Calculated properties

h-boron nitride in P63/mmc, H_i defect, at the measured lattice, charge 0, spin 1/2, about C3v symmetry, nucleus: N with 3 B at 1.45 Å, 3.26 Å from the atom with the most spin, mean of 3 alike | HSE (remark: this charge is never the stable one) | isotropic ¹⁴N hyperfine coupling a 0.46 MHz | axial ¹⁴N hyperfine coupling b (A∥ = a + 2b) 0.64 MHz | quadrupole coupling eQVzz/h of ¹⁴N -0.06 MHz | net spin on the atom (in its Voronoi cell) 0.012 electrons | net p spin on the atom (in its PAW sphere) 0.009 electrons
beta-Si3N4 in P63/m, C on Si's site next to a vacancy of N, charge 0, spin 1/2, on the N site with 3 Si at a mean 1.73 Å, about Cs symmetry, nucleus: N with 1 C at 1.45 Å and 2 Si at 1.76 Å, 1.45 Å from the atom with the most spin | PBEsol on HSE06 geometries | isotropic ¹⁴N hyperfine coupling a 20.4 MHz | axial ¹⁴N hyperfine coupling b (A∥ = a + 2b) 4.25 MHz | net spin on the atom (in its Voronoi cell) 0.095 electrons
AlN (aluminum nitride), Si_N defect, charge 0, spin 1/2, about C1 symmetry, nucleus: N with 4 Al at 1.88 to 1.91 Å, 3.13 Å from the atom with the most spin, mean of 2 alike | PBEsol on HSE06 geometries | isotropic ¹⁴N hyperfine coupling a 11.1 MHz | axial ¹⁴N hyperfine coupling b (A∥ = a + 2b) 3.90 MHz | quadrupole coupling eQVzz/h of ¹⁴N 0.24 MHz | net spin on the atom (in its Voronoi cell) 0.077 electrons
GaN (gallium nitride), O_i defect, charge -1, spin 1/2, about Cs symmetry, nucleus: N with 4 Ga at 1.83 to 2.27 Å and 1 O at 2.10 Å, with the most spin | r2SCAN on HSE06 geometries (remark: this charge is never the stable one; in a test radical the isotropic part was over 25% off the all-electron value) | isotropic ¹⁴N hyperfine coupling a 45.7 MHz | axial ¹⁴N hyperfine coupling b (A∥ = a + 2b) 32.1 MHz